{"formula": "vesignieite (BaH2Cu3V2O10)", "sg": "C2/m", "xc": "r2SCAN0", "remark": "not the ground state", "calculated gap between the highest occupied and lowest unoccupied levels [eV]": 4.478, "largest local magnetic moment (spin contribution) [μB]": 0.818}